First-principles data

With HSE, we obtain for the O 1s core level of AsPO$_4$ (space group Pnma, No. 62) an electron binding energy with the valence band edge E$_v$ taken as zero of 528.08 eV.
With r²SCAN, we obtain for PbAlIO$_6$ (space group P312, No. 149) (at 300 kelvin) a median phonon mean free path for heat conduction of 12 nm, a v$_{median}$ of heat-carrying phonons of 2.3 km s⁻¹ and a median relaxation time of heat-carrying phonons of 7.7 ps.
With r²SCAN, we obtain for LaCuO$_3$ (space group Ama2, No. 40) (at 300 kelvin) a frequency at 50% cumulative lattice thermal conductivity for 100 nm grains of 80 cm-1 and a frequency at 90% cumulative lattice thermal conductivity for 100 nm grains of 218 cm-1.
Calculations on LaBi$_3$Ti$_3$O$_{12}$ (space group Pc, No. 7) with r²SCAN (remark: signs depend on the cell's orientation) yield a piezoelectric tensor component e$_{31}$ of 2.48 C/m2, a piezoelectric tensor component e$_{32}$ of 3.44 C/m2, a piezoelectric tensor component e$_{33}$ of 4.73 C/m2 and a piezoelectric tensor component e$_{35}$ of -0.54 C/m2.
With r2SCAN+rVV10, we obtain for Cs$_2$Ag$_2$TiS$_4$ (space group P4$_2$/mcm, No. 132) (at 300 kelvin) a lattice thermal conductivity κ$_L$ in the a direction of 1.1 W/(m·K), a κ$_L$,b of 1.1 W/(m·K) and a lattice thermal conductivity along the c axis of 0.72 W/(m·K).
Calculations on ZnRh$_2$Se$_4$ (space group Fd$\bar{3}$m, No. 227) with HSE yield an optical permittivity ε$_{opt}$ of 11.7, a real part of the refractive index of 3.42, a birefringence of 0.000, a R (below E$_g$) of 0.299 and an electronic contribution to the polarizability of 26.6 Å³ per formula unit.
With r2SCAN+rVV10 and r2SCAN, we obtain for Ag$_3$VSeS$_3$ (space group R3m, No. 160) a hole Fröhlich coupling constant of 0.272, a binding energy of the hole polaron of 8.6 meV, a polaronic hole mass of 0.83 m_0 and an effective longitudinal optical phonon frequency of 32 meV.
With r2SCAN + SOC, we obtain for electrons in Ba$_3$CaGe$_2$O$_8$ (space group P$\bar{3}$m1, No. 164) a peak thermoelectric power factor per relaxation time at 300 K of 2.7 ×10¹⁰ W/(m K² s), a peak thermoelectric power factor per relaxation time at 600 K of 7.3 ×10¹⁰ W/(m K² s) and a peak thermoelectric power factor per relaxation time at 900 K of 13 ×10¹⁰ W/(m K² s).
Calculations on the O 1s core level of tetragonal inverse spinel Mg$_2$SnO$_4$ with HSE yield an electron binding energy with the valence band edge E$_v$ taken as zero of 526.47 eV.
With r2SCAN and r2SCAN+rVV10, we obtain for Au$_3$TaTe$_4$ (space group P$\bar{4}$3m, No. 215) (remark: signs depend on the cell's orientation) a lattice-mediated part of the Pockels coefficient r$_{41}$ of -0.77 pm/V.
Calculations on electrons in Cu$_3$PSe$_4$ (space group I$\bar{4}$2m, No. 121) with HSE06 + SOC yield a peak thermoelectric power factor per relaxation time at 300 K of 6.1 ×10¹⁰ W/(m K² s), a peak thermoelectric power factor per relaxation time at 600 K of 16 ×10¹⁰ W/(m K² s) and a peak thermoelectric power factor per relaxation time at 900 K of 29 ×10¹⁰ W/(m K² s).
Calculations on Sr6BiFe(BO3)6 (space group R-3) with r2SCAN+U yield a 1D u$_{rms}$(Sr) at 298 K of 0.088 angstrom, a 1D u$_{rms}$(Bi) at 298 K of 0.078 angstrom, a 1D u$_{rms}$(Fe) at 298 K of 0.072 angstrom, a 1D u$_{rms}$(B) at 298 K of 0.081 angstrom and a 1D u$_{rms}$(O) at 298 K of 0.099 angstrom.
With r²SCAN, we obtain for V$_3$GaC$_2$ (space group P6$_3$/mmc, No. 194) a 1D u$_{rms}$(V) at 0 K of 0.036 angstrom, a 1D u$_{rms}$(Ga) at 0 K of 0.041 angstrom and a 1D u$_{rms}$(C) at 0 K of 0.049 angstrom.
Calculations on AuPClF$_3$ (space group Pnma, No. 62) with r2SCAN+rVV10 yield a constant-volume specific heat (Cv, 298 K) of 0.371 kJ/(kg K).
Calculations on holes in BiMg2GaO6 (space group R3) with r2SCAN + SOC yield a Seebeck coefficient S at T = 900 K and doping concentration 1e+18 cm⁻³ of 889 μV/K, a Seebeck coefficient S at T = 900 K and doping concentration 1e+19 cm⁻³ of 691 μV/K, a Seebeck coefficient S at T = 900 K and doping concentration 1e+20 cm⁻³ of 493 μV/K and a Seebeck coefficient S at T = 900 K and doping concentration 1e+21 cm⁻³ of 296 μV/K.
With r²SCAN, we obtain for MgCr$_5$S$_8$ (space group I$\bar{4}$m2, No. 119) a NN Cr–S separation of 2.38 angstrom and a NN Mg–S separation of 2.41 angstrom.